First-principles data

When ordered Ge0.125Si0.875C (P3m1) is calculated with DFT (LDA), the energy of formation is -0.18 eV per atom. We ran PW91 on ZrCo2Si6 (Immm) and found that its energy of formation is -0.37 eV per atom. When TaLuO4 (P-4m2) is calculated with DFT-PBE, the energy of formation is -3.12 eV per atom. We ran DFT (LDA) on ordered In0.5Al0.5N (I-42d) and found that its energy of formation is -1.13 eV per atom.